Simulation summary

We ran r2SCAN+rVV10 on GeAs2Se4 (space group P4_2/m) and found that its volume is 29 Å³/atom.
We ran r2SCAN meta-GGA on LiCuSi2B12 (space group Pc) and found that its bulk modulus is 180 GPa.
When the (101) surface of CdAl2GeAs4 (space group P-42m) is calculated with r2SCAN meta-GGA, the surface energy is 0.7 J/m2.
We ran r2SCAN meta-GGA on Hf4TlGaPbN2 (0001) (space group P3m1) (remark: on the Tl side of (0001), next to Tl) and found that its barrier to splitting gaseous H2 in r2SCAN is 1.12 eV, its energy of H2's fragments side by side in r2SCAN is 0.55 eV and its transition-state energy for splitting H2 in r2SCAN is 1.12 eV.